DFT results

Crystal	Symmetry	Functional	Result
Pb2Bi2Te3Se2	P-3m1	HSE06+D3	calculated minimum direct band gap 0.58 eV; ρ_calc 8.35 g/cm^3; formation energy ΔE_cp relative to the most competing phases 5 meV/atom
C15 TaV2 (210) surface	Fd-3m, no. 227	r2SCAN+rVV10	surface energy per unit area 3.29 J m⁻²
CuTeCl5	P4/n	perturbation theory (r2SCAN+U)	AMSET input high-frequency relative permittivity 4.8
OF	C2/c, no. 15	HSE06	calculated band gap 4.46 eV
HgCd3In2As2S4	Pm, no. 6	HSE06	ΔH_f -0.55 eV per atom
TaV2O6(PO4)	P4/n, no. 85	r2SCAN+U	ΔH_f -2.58 eV per atom
Gd5Ti2TaO14	P1, no. 1	derived from displacements and Berry phases for the dielectric response (r2SCAN)	mean infrared-active phonon frequency 69 1/cm
Cs11BaYZr5As12	P1	an independent-particle absorption spectrum (r2SCAN, shifted to HSE06's gap)	photon energy at α = 1 × 10⁴ cm⁻¹ 1.33 eV; independent-particle birefringence Δn in the long-wavelength limit 0.580; polarization anisotropy of the absorption onset 0.58 eV; index of refraction n(λ → ∞) at the independent-particle level 2.54; ion-clamped dielectric constant within the independent-particle approximation (IPA) 6.48; maximum theoretical power conversion efficiency (PCE) of a solar absorber layer 100 nm thick 24.6 %